| Formula | Space group | Method | Calculated density [g/cm³] | ΔE vs. competing phases [meV/atom] | Cohesive energy (E_coh) [eV per atom] |
|---|---|---|---|---|---|
| Ag16Ge8Mg7O32Pb | I-4 | DFT-r2SCAN | 5.92 | 56 | 4.25 |